Calculated properties

[DD-PBE0 on HSE06 geometries] wurtzite ZnO [P63mc], Ag on Zn's site next to Na on Zn's site, charge -1, spin 1/2, about Cs symmetry, nucleus: Na with 4 O at 2.17 to 2.25 Å, part of the defect, 2.96 Å from the atom with the most spin (remark: sensitive to the k-mesh; the isotropic part lacks core polarization): isotropic ²³Na hyperfine coupling a = -3.78 MHz, axial ²³Na hyperfine coupling b (A∥ = a + 2b) = -0.56 MHz